Calculations on the reaction C2H5O* → C2H4O + H* at a full inhibitor layer of ethanol (bound by EtOH → C2H5O* + ½ H2; 6.7 per nm²) on bare TiN(100) (1.78 nm² cell) with transition-state theory on rev-vdW-DF2//r2SCAN+rVV10 (remark: r2SCAN+rVV10 missed its lab check on layers' densities and losses; a structure isn't fully relaxed; an approximate top, which may be no true saddle; the reference surface relaxed to a lower form; the saddle may be that of another motion; with estimated vibrations) yield a log10 k_fwd (k_fwd in s⁻¹) at 250 °C of -11.9.
Calculations on (cyclopentadienyl)trimethoxohafnium adsorbed on a full inhibitor layer of butanethiol (bound by BuSH + OH* → C4H9S* + H2O; 3.3 per nm²), less one molecule per cell, on amorphous HfO2 with 6.7 OH per 100 Å² of surface (in-plane cell area 1.19 nm²) with HSE06-D3(BJ)//r2SCAN+rVV10 (remark: not checked against measurements; one patch of a glass that a learned potential made) yield a ΔE_ads for the molecularly adsorbed state (negative = stable) of -1.54 eV.